Simulation summary

- Y3Fe2Ni4 (C2/m): r²SCAN Y 4d PDOS at EF (states/eV/Y atom) 0.60, Fe 3d PDOS at EF (states/eV/Fe atom) 0.77, Ni 3d PDOS at EF (states/eV/Ni atom) 0.33
- YMgIn (P-62m): r²SCAN Y 4d PDOS at EF (states/eV/Y atom) 0.26, In 5s PDOS at EF (states/eV/In atom) 0.001, In 5p PDOS at EF (states/eV/In atom) 0.081
- Rh3Zn (C2/m): r²SCAN Rh 4d PDOS at EF (states/eV/Rh atom) 1.22, Zn 3d PDOS at EF (states/eV/Zn atom) 0.029
- TiNiIrZn (I-4m2): r²SCAN Ti 3d PDOS at EF (states/eV/Ti atom) 0.57, Ni 3d PDOS at EF (states/eV/Ni atom) 0.26, Ir 5d PDOS at EF (states/eV/Ir atom) 0.18, Zn 3d PDOS at EF (states/eV/Zn atom) 0.011
- Mg2Pt (I4/mcm): r²SCAN Pt 5d PDOS at EF (states/eV/Pt atom) 0.089
- Nb2Mn4Al3C3 (C2/c): r²SCAN Nb 4d PDOS at EF (states/eV/Nb atom) 0.59, Mn 3d PDOS at EF (states/eV/Mn atom) 0.69, Al 3p PDOS at EF (states/eV/Al atom) 0.11, C 2p PDOS at EF (states/eV/C atom) 0.11
- HfOsSi (P-62m): r²SCAN Hf 5d PDOS at EF (states/eV/Hf atom) 0.43, Os 5d PDOS at EF (states/eV/Os atom) 0.47, Si 3p PDOS at EF (states/eV/Si atom) 0.17
- TiZnSn (Amm2): r²SCAN Ti 3d PDOS at EF (states/eV/Ti atom) 0.99, Zn 3d PDOS at EF (states/eV/Zn atom) 0.009, Sn 5s PDOS at EF (states/eV/Sn atom) 0.014, Sn 5p PDOS at EF (states/eV/Sn atom) 0.14